According to LAK on r2SCAN geometries, an O atom (bonded to 2 In and 1 Ga; 3.13 Å from the defect) at an O vacancy holding one H (charge +1; as H on metal; the missing O was bonded to 3 In and 1 Ga; nearest metals Ga at 1.8 Å, In at 2.3 Å, In at 2.4 Å, Ga at 3.2 Å and In at 3.3 Å) in amorphous In-Ga oxide (In:Ga = 1:1) (remark: such values missed their lab check; a learned potential made the glass) has a nuclear quadrupole coupling constant C_Q of ¹⁷O of 5.28 MHz. At the LAK on r2SCAN geometries level, an O atom (bonded to 2 In and 1 Ga; 3.09 Å from the defect) at interstitial H (charge -1; as a hydroxyl; nearest metals Ga at 2.4 Å, Zn at 2.7 Å, In at 2.7 Å, In at 2.9 Å and Ga at 2.9 Å) in low-density amorphous structure of InGaZnO4 at 4.75 grams per cubic centimetre (remark: such values missed their lab check; a learned potential made the glass; it may ionize in a larger cell; metals trap two of the electrons, and in HSE06 such forms are almost never as stable as charge +1) shows a nuclear quadrupole coupling constant C_Q of ¹⁷O of 4.55 MHz. According to HSE06 on r2SCAN geometries, an O atom (bonded to 4 Zn; 3.03 Å from the defect) at interstitial H (charge -1; as H on metal; nearest metals Zn at 1.6 Å, Zn at 1.9 Å, Zn at 2.4 Å, Zn at 2.4 Å and Zn at 2.9 Å) in amorphous In-Zn oxide (In:Zn = 1:5) (remark: such values missed their lab check; a learned potential made the glass; usually not the lowest form at this charge) has a nuclear quadrupole coupling constant C_Q of ¹⁷O of -3.16 MHz. At the LAK on r2SCAN geometries level, an O atom (bonded to 3 Ga; 2.54 Å from the defect) at an O vacancy holding one H (charge +1; as H on metal; the missing O was bonded to 3 Ga; nearest metals Ga at 1.8 Å, Ga at 1.8 Å, Ga at 2.2 Å, Ga at 3.5 Å and Ga at 3.9 Å) in non-crystalline In-Ga oxide of metal composition In:Ga = 1:5 (remark: such values missed their lab check; a learned potential made the glass) shows a nuclear quadrupole coupling constant C_Q of ¹⁷O of 5.63 MHz. According to LAK on r2SCAN geometries, an O atom (bonded to 2 In and 1 Ga; to 3 In and 1 Ga without the defect; 2.27 Å from the defect) at an O vacancy (charge +2; the missing O was bonded to 2 In and 1 Ga; nearest metals In at 2.0 Å, In at 2.2 Å, Ga at 2.3 Å, In at 3.6 Å and Zn at 3.8 Å) in amorphous In-Ga-Zn oxide (In:Ga:Zn = 10:1:1) (remark: such values missed their lab check; a learned potential made the glass; includes a lasting rearrangement of the glass) has a nuclear quadrupole coupling constant C_Q of ¹⁷O of 5.45 MHz. At the HSE06 on r2SCAN geometries level, an O atom (bonded to 2 In and 2 Zn; to 2 In and 1 Zn without the defect; 2.97 Å from the defect) at interstitial H (charge -1; as a hydroxyl; nearest metals Zn at 2.4 Å, Zn at 2.4 Å, In at 2.5 Å, In at 2.6 Å and Zn at 3.4 Å) in non-crystalline In-Zn oxide of metal composition In:Zn = 1:3 (remark: such values missed their lab check; a learned potential made the glass; it may ionize in a larger cell; metals trap two of the electrons, and in HSE06 such forms are almost never as stable as charge +1) shows a nuclear quadrupole coupling constant C_Q of ¹⁷O of 4.39 MHz. According to r²SCAN, an O atom (bonded to 3 In and 1 Zn; 2.92 Å from the defect) at an O vacancy holding two H (charge 0; as two H on metals; the missing O was bonded to 2 In and 1 Ga; nearest metals In at 1.8 Å, Ga at 2.1 Å, In at 2.4 Å, Ga at 3.1 Å and Zn at 3.4 Å) in a-In–Ga–Zn–O with cation ratio In:Ga:Zn = 3:1:2 (remark: such values missed their lab check; a learned potential made the glass; includes a lasting rearrangement of the glass) has a nuclear quadrupole coupling constant C_Q of ¹⁷O of 3.14 MHz and an asymmetry parameter η of the electric field gradient tensor of 0.69. According to r²SCAN, an O atom (bonded to 2 Ga and 1 Zn; 3.59 Å from the defect) at interstitial H (charge -1; as a hydroxyl; nearest metals Zn at 2.5 Å, Ga at 2.5 Å, In at 2.6 Å, Zn at 2.6 Å and Zn at 2.9 Å) in amorphous In-Ga-Zn oxide (In:Ga:Zn = 1:3:6) (remark: such values missed their lab check; a learned potential made the glass; metals trap two of the electrons, and in HSE06 such forms are almost never as stable as charge +1; includes a lasting rearrangement of the glass) has a nuclear quadrupole coupling constant C_Q of ¹⁷O of 5.25 MHz and an asymmetry parameter η of the electric field gradient tensor of 0.79.